DFT results

Within rev-vdW-DF2//r²SCAN+rVV10, the previously bare (111) facet of bixbyite-phase In₂O₃ on which O atoms at an areal density of 6.8 nm⁻² have each been replaced with 2 Br (1.78 nm² slab cell) (remark: a rebuilt layer, which a real surface needn't reach) is found to have a vacuum level shift relative to the unmodified surface, referenced to the electrostatic potential deep in the slab of 1.19 eV.

initially bare α-MoO3(010), after adsorbing 0.8 HF per nm² (1.29 nm² cell) was studied in HSE06//r²SCAN+rVV10 (remark: the slab may be too thin), where its vacuum level shift relative to the unmodified surface, referenced to the electrostatic potential deep in the slab equals -0.02 eV.

Within r²SCAN+rVV10, a rearranged OH-bearing amorphous InGaZnO₄ surface at an adsorbed HCl coverage of 3.4 nm⁻² (1.16 nm² slab cell) (remark: a rebuilt layer, which a real surface needn't reach; one patch of a glass that a learned potential made) is found to have a vacuum level shift relative to the unmodified surface, referenced to the electrostatic potential deep in the slab of 1.26 eV.

Within rev-vdW-DF2//r²SCAN+rVV10, (2×1) Si(100) with H on every dimer atom, one each, plus 2.5 adsorbed HF per nm² (1.18 nm² slab cell) (remark: a rebuilt layer, which a real surface needn't reach; r2SCAN+rVV10 missed its lab check on level shifts) is found to have a vacuum level shift relative to the unmodified surface, referenced to the electrostatic potential deep in the slab of 0.31 eV.

F-substituted 4H-SiC(0001):OH (initially one OH per top-layer Si, 6.1 OH nm⁻² replaced) (0.98 nm² slab cell) was studied in RPBE//r²SCAN+rVV10 (remark: on the hexagonally stacked one of this polytype's two terraces; r2SCAN+rVV10 missed its lab check on level shifts; the starting surface has a lower form), where its vacuum level shift relative to the unmodified surface, referenced to the electrostatic potential deep in the slab equals 0.84 eV.

initially bare C-type (bixbyite) Y₂O₃(111) after HF adsorption to a surface coverage of 1.5 per square nanometer (1.94 nm² slab cell) was studied in rev-vdW-DF2//r²SCAN+rVV10, where its vacuum level shift relative to the unmodified surface, referenced to the electrostatic potential deep in the slab equals -0.34 eV.

Cl-covered AlN(101̄0) at a coverage of 2.2 Cl atoms/nm², starting from the clean surface (0.93 nm² slab cell) was studied in rev-vdW-DF2//r²SCAN+rVV10, where its vacuum level shift relative to the unmodified surface, referenced to the electrostatic potential deep in the slab equals 0.53 eV.

structurally rearranged amorphous SiO₂ carrying free OH groups after adsorbing 0.7 HCl molecules per square nanometer (1.45 nm² slab cell) was studied in rev-vdW-DF2//r²SCAN+rVV10 (remark: a rebuilt layer, which a real surface needn't reach; one patch of a glass that a learned potential made), where its vacuum level shift relative to the unmodified surface, referenced to the electrostatic potential deep in the slab equals 0.24 eV.

a rearranged form of amorphous Si3N4 with NH2 and NH, after replacing 2.6 NH2 per nm² by Br (1.16 nm² cell) was studied in rev-vdW-DF2//r²SCAN+rVV10 (remark: one patch of a glass that a learned potential made), where its vacuum level shift relative to the unmodified surface, referenced to the electrostatic potential deep in the slab equals 0.89 eV.

Within RPBE//r²SCAN+rVV10, initially clean amorphous Al₂O₃ with 0.9 O atoms per nm² each replaced by 2 F (1.11 nm² slab cell) (remark: a rebuilt layer, which a real surface needn't reach; one patch of a glass that a learned potential made; the slab may be too thin) is found to have a vacuum level shift relative to the unmodified surface, referenced to the electrostatic potential deep in the slab of -0.08 eV.

Within rev-vdW-DF2//r²SCAN+rVV10, fluorinated TiO₂(110) (rutile, rearranged, with terminal F and μ-F) + 7.0 adsorbed HF per nm² (1.15 nm² slab cell) (remark: a rebuilt layer, which a real surface needn't reach; sensitive to the slab's thickness) is found to have a vacuum level shift relative to the unmodified surface, referenced to the electrostatic potential deep in the slab of -0.37 eV.

Within HSE06//r²SCAN+rVV10, initially bare m-ZrO₂(1̄11) after substitution of 1.5 O/nm² by 2 F per O removed (1.33 nm² slab cell) is found to have a vacuum level shift relative to the unmodified surface, referenced to the electrostatic potential deep in the slab of 0.14 eV.